First-principles data

crystal, system, functional, remark, BE(Rh 3d5/2) relative to the Fermi edge with single-line experimental calibration [eV], ΔBE(Rh 3d5/2) vs. the substrate peak [eV]
pristine Rh(111), "surface Rh atom (bonded to 9 Rh, and to 2 C of the adsorbate; 0.1 Å above the adsorbate-free surface's top heavy atom) beside intact adsorbed HfCp(NMe2)3, coverage 1.01 per nm²", RPBE ΔSCF on r²SCAN+rVV10 geometries, "its lab check passed, but had no case like this; partly dissociated, with a bond stretched by over 18%", 307.22, 0.00